Q: What does DFT (LDA) give for rutile HfO2 in P42/mnm (remark: doubtful: it includes the strain energy of another functional's geometry)?
A: The total-energy difference E − E_P21/c is 75.82 meV atom⁻¹.

Task: estimate the DFT (LDA) result for cubic Na3YCl6 in Fm-3m (remark: doubtful: it includes the strain energy of another functional's geometry).
Answer: total-energy difference E − E_P21/c 164.8 meV atom⁻¹

Q: What does BLYP give for tetragonal WO3 in P4/nmm (remark: doubtful)?
A: The total-energy difference E − E_P21/c is 3.67 meV atom⁻¹.

Q: What does MACE-MPA-0 (machine-learned potential) give for orthorhombic ZrSe2 in Pca21?
A: The total-energy difference E − E_P21/c is 43.05 meV atom⁻¹.

Q: What does DFT (PBE) give for rutile TiO2 in P42/mnm (remark: doubtful: it includes the strain energy of another functional's geometry)?
A: The total-energy difference E − E_P21/c is -33.81 meV atom⁻¹.

Task: estimate the DFT (r2SCAN) result for tetragonal VNbO4 in I-4m2 (remark: doubtful: it includes the strain energy of another functional's geometry).
Answer: total-energy difference E − E_P21/c 40.80 meV atom⁻¹

Task: estimate the PBEsol+D3(BJ) result for hexagonal NaSb in P63/mmc (started as wurtzite) (remark: doubtful: it includes the strain energy of another functional's geometry).
Answer: total-energy difference E − E_P21/c 749.9 meV atom⁻¹

Q: What does LDA (VWN) give for tetragonal Ag2Te in I4/mmm (remark: doubtful: it includes the strain energy of another functional's geometry)?
A: The total-energy difference E − E_P21/c is 89.71 meV atom⁻¹.